When a neutral Zn-on-Sn antisite defect (ZnSn) (site 2 of 2) in Cd3ZnSn2O8 [Pm] (periodic cell with 28 atoms) is calculated with r2SCAN+D3(BJ), the theoretical maximum bandgap in the neighbourhood of the Fermi energy is 0.870 eV and the theoretical energy gap between occupied and unoccupied states is 0.000 eV.

We ran r2SCAN on Hf2PdH2 [I4/mmm] and found that its unit-cell edge length a is 3.208 Å and its c lattice constant is 12.12 Å.

When the (11-20) surface of Y4PdCu2Zn [R-3m] (12.2 Å film) is calculated with r2SCAN, the vacuum work function is 3.3 eV.

When LaNpAu4Ge4 [Cmmm] is calculated with PBEsol+D3(BJ)-ATM, the density of states within about 0.4 eV of the Fermi energy is 1.664 states/eV per atom and the Γ-point frequency of the computational cell's topmost phonon branch is 303.9 cm⁻¹.

When BaZn2Sb2(11-20) surface [P-3m1] (4.5-Å-thick slab) is calculated with HSE06, the theoretical band-gap energy is 1.6 eV.

We ran PBEsol on Sr2IrAuIn4(010) surface [Amm2] (9.0-Å-thick slab) and found that its surface energy is 1.0 J m-2.

When P on the N site (PN) (next to 3 Hf and 3 Nb) in HfNbN2 [P-6m2] (1/24 substitution) is calculated with r2SCAN, the density of states within about 0.4 eV of the Fermi energy is 0.282 states/eV per atom.

When ZnAlAsS [R3m] is calculated with PBEsol, the lowest zone-center optical phonon frequency (negative if imaginary) is 68.76 cm⁻¹.

When V substituting for Al in zinc-blende AlP [F-43m] (1 in 27) is calculated with WC, the net spin magnetic moment per cell is 2 μ_B and the highest spin magnetic moment among all atomic sites is 1.700 μ_B.

We ran MACE-MPA-0 (machine-learned potential) on Au substituting for Zn (8-fold site) in Ca4Zn3Sn [R-3m] (1 in 12) and found that its substitution energy E_sub is -1.1 eV.

We ran PBEsol on a (110) film of Mn2As (about 8 Å thick, with Co for the outermost Mn) (remark: doubtful) and found that its vacuum work function is 4.8 eV.

We ran HISS on a neutral native As interstitial (As_{i}) in InAl5As6 [C2] (periodic cell with 48 atoms) and found that its theoretical energy gap between occupied and unoccupied states is 0.836 eV, its net spin magnetic moment per cell is 1 μ_B and its highest spin magnetic moment among all atomic sites is 0.192 μ_B.

When Tb2Mo3Si4(010) surface [P2_1/c] (6.8-Å-thick slab) is calculated with PBEsol, the vacuum work function is 3.3 eV.

When the (11-20) surface of Mg4PtSi2 [R-3m] (8.8 Å film) is calculated with r2SCAN, the vacuum work function is 3.9 eV.

We ran r2SCAN+SOC on Ga on the In site (GaIn) in Sr6In2NF [Fm-3m] (1/8 substitution) (remark: doubtful: it includes the strain energy of another functional's geometry) and found that its substitution energy E_sub is 0.6 eV.

We ran PBEsol on Zn on the Al site (ZnAl) (6-fold site) in a sheet of Al2S3 (1/8 substitution) (remark: doubtful) and found that its vacuum work function is 6.5 eV.

We ran HSE06 on a neutral Sn-on-Bi antisite defect (SnBi) in PbBi2SnO6 [R-3] (vs. pure elements, 40 atoms/cell) (remark: doubtful: it includes the strain energy of another functional's geometry) and found that its formation enthalpy is 0.2 eV.

We ran HSE06 on CdGePAs [I2_12_12_1] and found that its theoretical band-gap energy is 1.1 eV.

We ran PBEsol on ordered Zr0.8Ti0.2In(110) surface [P4/mmm] (6.5-Å-thick slab) and found that its surface energy is 1.4 J m-2.

We ran PBEsol on Ta5NbW6 [Immm] and found that its average volume per atom is 17 Å³ per atom.

We ran PBEsol on Sc3Ir2Sn [P4/mmm] and found that its density of states within about 0.4 eV of the Fermi energy is 0.447 states/eV per atom.

When In on the Au site (InAu) in PtPd2Au [C2/m] (1/9 substitution) is calculated with HSE06, the density of states within about 0.4 eV of the Fermi energy is 0.819 states/eV per atom.

We ran HSEsol on Ir on the Ti site (IrTi) in LiNbO3-type ZnTiO3 [R3c] (1/8 substitution) (remark: doubtful: differences from other cells or methods may come from unequal k-meshes, smearings or other settings) and found that its highest spin magnetic moment among all atomic sites is 0.584 μ_B.

When CaZn3Ge2(100) surface [C2/m] (14.4-Å-thick slab) is calculated with HSE12s, the density of states within about 0.2 eV of the Fermi energy is 0.284 states/eV per atom.

When a (10-10) film of Hf6ZnSn2 (about 13 Å thick (on the ordered crystal's own axes), with In for the outermost Sn) is calculated with HSE06, the vacuum work function is 4.0 eV.

We ran optB88-vdW on a neutral Si vacancy in Ge3SiC4 [P-6m2] (32-atom cell, from the pure elements) (remark: doubtful: it includes the strain energy of another functional's geometry) and found that its formation enthalpy is 7.6 eV.

We ran PBEsol on TlInF3(100) surface [I4/mmm] (6.5-Å-thick slab) and found that its theoretical band-gap energy is 1.8 eV.

We ran LDA on the (110) surface of TiCoNiZn [F-43m] (4.1 Å film) and found that its vacuum work function is 4.5 eV.

We ran r2SCAN on Zr on the La site (ZrLa) in La2HfO5 [Cmcm] (1/8 substitution) and found that its substitution energy E_sub is 1.6 eV.

When Ti3In(100) surface [I4/mmm] (8.0-Å-thick slab) is calculated with r2SCAN+rVV10, the density of states within about 0.2 eV of the Fermi energy is 1.086 states/eV per atom.

When Sb on the Te site (SbTe) in a sheet of Ag2TeI6 (1/4 substitution) is calculated with r2SCAN, the unit-cell edge length a is 7.444 Å, the thickness between the outermost atoms is 3.539 Å, the average distance from the impurity site to the 6 nearest atoms is 3.030 Å and the relative variation of the area per atom is -0.838 %.

We ran LDA on Ta on the Nb site (TaNb) in Rb2NbCl6 [Fm-3m] (1/4 substitution) (remark: doubtful: it includes the strain energy of another functional's geometry) and found that its substitution energy E_sub is -0.1 eV.